{"formula": "SrZnIn2", "sg": "Cmcm", "xc": "r2SCAN", "mean Bader charge (Sr) [e]": 1.33, "mean Bader charge (Zn) [e]": -0.45, "mean Bader charge (In) [e]": -0.44}
{"formula": "SrIn2TiF8 (strontium indium titanium fluoride)", "sg": "P2/m, No. 10", "xc": "r²SCAN+U+rVV10", "mean Bader charge (Sr) [e]": 1.74, "mean Bader charge (In) [e]": 0.95, "mean Bader charge (Ti) [e]": 2.57, "mean Bader charge (F) [e]": -0.78}
{"formula": "Bi2OS2", "sg": "Ibam", "xc": "r²SCAN+rVV10", "mean Bader charge (Bi) [e]": 1.59, "mean Bader charge (O) [e]": -1.23, "mean Bader charge (S) [e]": -0.97}
{"formula": "Ba3Tb2O5Cl2", "sg": "I4/mmm, No. 139", "xc": "r2SCAN", "mean Bader charge (Ba) [e]": 1.57, "mean Bader charge (Tb) [e]": 2.10, "mean Bader charge (O) [e]": -1.45, "mean Bader charge (Cl) [e]": -0.83}
{"formula": "CaMg5", "sg": "P6/mmm", "xc": "r2SCAN", "mean Bader charge (Ca) [e]": 1.32, "mean Bader charge (Mg) [e]": 0.58}
{"formula": "NiPt2", "sg": "Immm", "xc": "r2SCAN", "mean Bader charge (Ni) [e]": 0.47, "mean Bader charge (Pt) [e]": -0.24}
{"formula": "Rb2ThCl4F2", "sg": "C2/m", "xc": "r²SCAN+rVV10", "mean Bader charge (Rb) [e]": 0.89, "mean Bader charge (Th) [e]": 2.75, "mean Bader charge (Cl) [e]": -0.75, "mean Bader charge (F) [e]": -0.76}
{"formula": "C8H17N3O5", "sg": "P2_1, No. 4", "xc": "r²SCAN+rVV10", "mean Bader charge (C) [e]": 0.73, "mean Bader charge (H) [e]": 0.26, "mean Bader charge (O) [e]": -1.28, "mean Bader charge (N) [e]": -1.28}
{"formula": "SrCaLaSbO6", "sg": "Pc, No. 7", "xc": "r2SCAN", "mean Bader charge (Sr) [e]": 1.62, "mean Bader charge (Ca) [e]": 1.57, "mean Bader charge (La) [e]": 2.16, "mean Bader charge (Sb) [e]": 3.03, "mean Bader charge (O) [e]": -1.40}
{"formula": "C17H12ClNO5", "sg": "P-1, No. 2", "xc": "r²SCAN+rVV10", "mean Bader charge (C) [e]": 0.38, "mean Bader charge (H) [e]": 0.09, "mean Bader charge (O) [e]": -1.19, "mean Bader charge (N) [e]": -1.31, "mean Bader charge (Cl) [e]": -0.25}
{"formula": "NaMg2(SO3)2(OH)·H2O", "sg": "P-1, No. 2", "xc": "r²SCAN+rVV10", "mean Bader charge (Na) [e]": 0.90, "mean Bader charge (Mg) [e]": 1.77, "mean Bader charge (H) [e]": 0.62, "mean Bader charge (S) [e]": 2.62, "mean Bader charge (O) [e]": -1.44}
{"formula": "alpha-Sn", "xc": "r2SCAN", "mean Bader charge (Sn) [e]": 0.00}
{"formula": "MnAu6Zn2", "sg": "C2/c", "xc": "r2SCAN", "mean Bader charge (Mn) [e]": 1.06, "mean Bader charge (Au) [e]": -0.40, "mean Bader charge (Zn) [e]": 0.66}
{"formula": "Pd7SnGe2", "sg": "I4/mmm", "xc": "r2SCAN", "mean Bader charge (Pd) [e]": -0.26, "mean Bader charge (Sn) [e]": 0.81, "mean Bader charge (Ge) [e]": 0.50}
{"formula": "Ti-Mo compound TiMo7", "sg": "R-3m, No. 166", "xc": "r2SCAN", "mean Bader charge (Ti) [e]": 1.16, "mean Bader charge (Mo) [e]": -0.17}
{"formula": "ordered Hf0.5Zr0.5Pd2Ga", "sg": "P-6m2, No. 187", "xc": "r2SCAN", "mean Bader charge (Hf) [e]": 1.84, "mean Bader charge (Zr) [e]": 1.79, "mean Bader charge (Pd) [e]": -1.06, "mean Bader charge (Ga) [e]": 0.30}
{"formula": "CaCuPdF6 (calcium copper palladium fluoride)", "sg": "P4_2nm, No. 102", "xc": "r²SCAN+U", "mean Bader charge (Ca) [e]": 1.69, "mean Bader charge (Cu) [e]": 1.47, "mean Bader charge (Pd) [e]": 1.33, "mean Bader charge (F) [e]": -0.75}
{"formula": "MnTe2 (manganese telluride)", "sg": "Pnnm, No. 58", "xc": "r2SCAN", "mean Bader charge (Mn) [e]": 0.98, "mean Bader charge (Te) [e]": -0.49}
{"formula": "Ti2NiCu", "sg": "P4/mmm", "xc": "r2SCAN", "mean Bader charge (Ti) [e]": 1.27, "mean Bader charge (Ni) [e]": -1.36, "mean Bader charge (Cu) [e]": -1.17}
{"formula": "RaGa2GeSe6", "sg": "P1, No. 1", "xc": "r²SCAN+rVV10", "mean Bader charge (Ra) [e]": 1.57, "mean Bader charge (Ga) [e]": 1.06, "mean Bader charge (Ge) [e]": 1.02, "mean Bader charge (Se) [e]": -0.78}
{"formula": "C16H36I8N4O4Pb3", "sg": "P-1", "xc": "r²SCAN+rVV10", "mean Bader charge (N) [e]": -1.21, "mean Bader charge (H) [e]": 0.09, "mean Bader charge (Pb) [e]": 1.04, "mean Bader charge (C) [e]": 0.48, "mean Bader charge (O) [e]": -1.20, "mean Bader charge (I) [e]": -0.57}
{"formula": "Y5Ru2Sb (yttrium ruthenium antimonide)", "sg": "I4/mcm, No. 140", "xc": "r2SCAN", "mean Bader charge (Y) [e]": 1.37, "mean Bader charge (Ru) [e]": -2.38, "mean Bader charge (Sb) [e]": -2.09}
{"formula": "K3NaHf2S6", "sg": "C2/m", "xc": "r2SCAN", "mean Bader charge (K) [e]": 0.80, "mean Bader charge (Na) [e]": 0.86, "mean Bader charge (Hf) [e]": 2.29, "mean Bader charge (S) [e]": -1.31}
{"formula": "C4H5N3", "sg": "C2/c, No. 15", "xc": "r²SCAN+rVV10", "mean Bader charge (C) [e]": 0.71, "mean Bader charge (H) [e]": 0.23, "mean Bader charge (N) [e]": -1.33}